r²SCAN run on SrPd3In2 (P6/mmm, no. 191) finished: magnitude of the Pd quadrupole coupling constant = 90.5 MHz, highest-frequency Pd NQR line = 26.5 MHz, main component Vzz of the EFG tensor at In = -13.0 ×10²¹ V/m², ηQ(In) = 0.00, magnitude of the In quadrupole coupling constant = 243 MHz, highest-frequency In NQR line = 40.5 MHz
r2SCAN+rVV10 shifted to the HSE06 gap run on C9H7ClO2 (P21/c, no. 14) finished: threshold energy for direct absorption of 1 per micrometer = 5.81 eV, computed blueshift of the absorption onset from the bandgap = 0.04 eV, threshold energy for direct absorption of 10 per micrometer = 6.06 eV, α at 589 nm (direct transitions only) = 0.00 per μm, limiting efficiency of a 0.5-micrometre-thick solar cell based on the direct absorption spectrum = 0.0 %
r²SCAN run on BaAuGa2 (R-3m) finished: D(EF) = 0.68 per eV per atom
r²SCAN run on Ho7Rh3 (P63mc, no. 186) finished: D(EF) = 0.55 per eV per atom
r²SCAN run on CaScRh2 (P4/mmm) finished: maximum ρλ over the transport axes = 14.0 ×10⁻¹⁶ Ω m²
r²SCAN run on Sr2CaAu4Ga3 (P-4m2) finished: ε1 at 633 nm = -9.7, ε2 at 633 nm = 13
r²SCAN run on Ni7Al (Fm-3m, no. 225) finished: ħω_p = 5.22 eV, square root of the mean-square Fermi velocity = 3.28 ×10⁵ m/s, figure of merit ρ0λ = 6.97 ×10⁻¹⁶ Ω m², spin polarization of the current = 10 %
r2SCAN+U run on Na3CrO4 (P21, no. 4) finished: magnetic moment = 0.1 μB/atom
r²SCAN run on Ti2Bi (I4/mmm, no. 139) finished: ε2^inter(3 eV) = 18, ε2^inter(5 eV) = 11
r²SCAN run on Ba7PdAg4 (Cm, no. 8) finished: main component Vzz of the EFG tensor at Pd = -1.30 ×10²¹ V/m², ηQ(Pd) = 0.77, magnitude of the Pd quadrupole coupling constant = 20.7 MHz, highest-frequency Pd NQR line = 5.70 MHz
r²SCAN run on Sc3As2 (Pnma, no. 62) finished: Sc 3d PDOS at EF (states/eV/Sc atom) = 0.87, As 4s PDOS at EF (states/eV/As atom) = 0.006, As 4p PDOS at EF (states/eV/As atom) = 0.054
r²SCAN run on Ac2PaPuN6 (P21/c) finished: ΔE to next VB (same spin) = 0.04 eV
HSE06 run on C12H13N5O2S (P-1, no. 2) finished: computed minimum direct band gap = 3.93 eV, computed band gap with SOC = 3.93 eV
r2SCAN + spin-orbit coupling run on C8H17ClF2N3O2P (P-1, no. 2) finished: bandgap (r2SCAN, SOC included) = 4.17 eV
r²SCAN run on CsLi(NH2)2 (P6222) finished: conduction-band effective mass = 0.48 m0
r²SCAN run on Sr2Pt2Zn15 (R-3m) finished: ε2^inter(3 eV) = 11, ε2^inter(5 eV) = 5.0
r²SCAN run on ZnAlON (Pca21, no. 29) finished: energy above the convex hull = 65 meV atom⁻¹, cohesive energy = 4.80 eV atom⁻¹, calculated density = 4.23 g/cc
r²SCAN run on Ni5Pt4Cu4 (I4/m, no. 87) finished: calculated density = 13.6 g/cc
r²SCAN run on Y2MgFe2 (P4/mbm) finished: CIELAB lightness L* = 78, color coordinate a* = 2, yellowness (b*) = 0.00, CIELAB chroma C* = 2
r2SCAN shifted to the HSE06 gap run on K2B10O14(OH)4·H2O (P-1, no. 2) finished: n(0) = 1.52, ion-clamped dielectric constant = 2.30, 589 nm refractive index = 1.52, long-wavelength Δn = 0.064, double refraction for 589 nm light = 0.066, Abbe number (νd) = 84
r²SCAN run on Ti3TcRh2 (P4/mmm, no. 123) finished: CIELAB lightness L* = 79, color coordinate a* = -1, yellowness (b*) = 0.00, CIELAB chroma C* = 1
r²SCAN run on ordered Ta1.5Nb1.5B2 (Amm2, no. 38) finished: ħω_p = 4.66 eV, square root of the mean-square Fermi velocity = 6.50 ×10⁵ m/s, figure of merit ρ0λ = 15.3 ×10⁻¹⁶ Ω m², lowest Drude plasma frequency = 4.25 eV, plasma frequency along the direction where it is highest = 5.39 eV, resistivity × MFP along the best axis = 11.8 ×10⁻¹⁶ Ω m²
r2SCAN+U run on CeIn3Cl6 (P21/c, no. 14) finished: Ce 5d PDOS per atom integrated over occupied states = 1.5, Ce 4f PDOS per atom integrated over occupied states = 1.2, occupied Ce 4f band center relative to the valence band maximum = -0.18 eV, In 5s PDOS per atom integrated over occupied states = 1.9, occupied In 5s band center relative to the valence band maximum = -2.50 eV, In 5p PDOS per atom integrated over occupied states = 0.7
r²SCAN run on Zn2GaAl4 (R-3m) finished: maximum ρλ over the transport axes = 6.69 ×10⁻¹⁶ Ω m²
r²SCAN run on Y2NiPtAl4 (Amm2, no. 38) finished: maximum ρλ over the transport axes = 33.9 ×10⁻¹⁶ Ω m²
r²SCAN run on Zr2FeRu (P4/mmm, no. 123) finished: max. atomic-sphere spin moment ms = 1.43 Bohr magnetons
r2SCAN+rVV10 run on DyCdInCl6 (P-31c, no. 163) finished: hole effective mass in the ab plane = 1.8 m0, hole effective mass along c = 0.82 m0
r2SCAN+rVV10 run on Ag3ZrBr7 (Cm, no. 8) finished: cell volume per atom = 29 Å³/atom
r²SCAN run on Y3Rh2Cu (P-3m1) finished: ħω_p = 4.31 eV, square root of the mean-square Fermi velocity = 5.56 ×10⁵ m/s, figure of merit ρ0λ = 15.6 ×10⁻¹⁶ Ω m², lowest Drude plasma frequency = 4.23 eV, plasma frequency along the direction where it is highest = 4.35 eV, resistivity × MFP along the best axis = 15.3 ×10⁻¹⁶ Ω m²
r²SCAN run on Ni6IrPd (P4/mmm, no. 123) finished: main component Vzz of the EFG tensor at Pd = -0.50 ×10²¹ V/m², ηQ(Pd) = 0.00, magnitude of the Pd quadrupole coupling constant = 7.91 MHz, highest-frequency Pd NQR line = 2.37 MHz
r2SCAN shifted to the HSE06 gap run on lead bismuth oxybromide (Cmcm, no. 63) finished: n(0) = 2.32, ion-clamped dielectric constant = 5.40, 589 nm refractive index = 2.43, long-wavelength Δn = 0.114, double refraction for 589 nm light = 0.126, Abbe number (νd) = 17
r2SCAN+rVV10 run on Y2CI2 (P-3m1, no. 164) finished: elastic stiffness constant C11 = 121 GPa, elastic stiffness constant C12 = 33.6 GPa, elastic stiffness constant C13 = 9.5 GPa, elastic stiffness constant C33 = 46.3 GPa, elastic stiffness constant C44 = 9.9 GPa, elastic stiffness constant C14 = 0.8 GPa